Within rev-vdW-DF2, Ni_Mo + H adatom pair in a suspended 2H-MoS2 monolayer (remark: not checked against measurements) is found to have an association energy (positive = bound) for neutral pair from neutral constituents of 2.18 eV.